Computed values

Formula  Space group  Case  Theory  Surface energy [J/m2]
SrGaAsO  P63mc  (11-20) surface  DFT-r2SCAN  0.8
(021) Ti₅VC₃ surface  C2/m, no. 12  -  DFT-r2SCAN  2.7
Ta2Cr3Si  P63/mmc  (21-30) surface, no spin  DFT-r2SCAN  3.5
(010) BaPd₅P₃ surface  Cmcm, no. 63  -  DFT-r2SCAN  0.9
AgHgSF  Pmma  (111) surface  DFT-r2SCAN  0.3
(112) Pr₂PdGa₇ surface  P4̄m2, no. 115  -  DFT-PBEsol  0.9
Ba12Pd5Cu  C2/m  (001) surface  r2SCAN+rVV10  0.3
Y5Al2O2  Imma  (121) surface  DFT-r2SCAN  1.0
(0001) Sb₄Te₃ surface  R3̄m, no. 166  -  r2SCAN+rVV10  0.2
(011) Ag₂ZnSiSe₄ surface  Pc, no. 7  -  DFT-r2SCAN  0.2
(201̄) Y₂RhSi₂ surface  C2/m, no. 12  -  DFT-r2SCAN  1.1
(202̄3) MnAl₂Si surface  P6₃/mmc, no. 194  -  DFT-r2SCAN  1.6
(401) Pr₂Ni surface  C2/m, no. 12  non-spin-polarized  DFT-r2SCAN  0.8
(011) ScVO₄ surface  Cmcm, no. 63  -  DFT-r2SCAN  0.8
Zr3NiC  Cmcm  (130) surface, no spin  DFT-r2SCAN  1.9
(112̄0) Tb₇MnI₁₂ surface  R3̄, no. 148  -  DFT-r2SCAN  0.1